BiCuLi₂ (F4̄3m, #216) was studied in DFT-r2SCAN, where its G-modulus equals 29 GPa and its Young's modulus (Y) equals 73 GPa.

Within DFT-r2SCAN, P₄PdSi₃ (I4̄2m, #121) is found to have a G-modulus of 57 GPa and a Young's modulus (Y) of 147 GPa.